Computed values

[DFT-PBEsol] Cd4BeS5 (I-4m2): harmonic mean of the directional hole effective masses = 0.335 m₀, G_VRH = 21.30 GPa, Young's modulus (Voigt–Reuss–Hill average) = 57.75 GPa, elastic stiffness coefficient c11 = 96.99 GPa, elastic stiffness coefficient c12 = 39.09 GPa
[DFT-PBEsol] Rb2MgH4 (I4/mmm): harmonic mean of the directional hole effective masses = 1.387 m₀